PBE predicts that ordered HfSn₀.₅Ge₀.₅O₄ (Immm, no. 71) (remark: doubtful: it includes the strain energy of another functional's geometry) has a mixing enthalpy with respect to Cmmm HfGeO₄ and Cmmm HfSnO₄ of 3.959 meV atom⁻¹.